DFT (r2SCAN) run on Ti4InGeN2(11-20) surface (P-6m2, #187), 7.6 Å film finished: density of states within about 0.2 eV of the Fermi energy = 0.530 states/eV per atom
hybrid DFT (HSE06) run on hexagonal perovskite Ba5Nb4O15, substitutional Sc on the Ba site (site 3 of 3), 1 in 5 (remark: doubtful: it includes the strain energy of another functional's geometry) finished: substitutional energy = 0.39 eV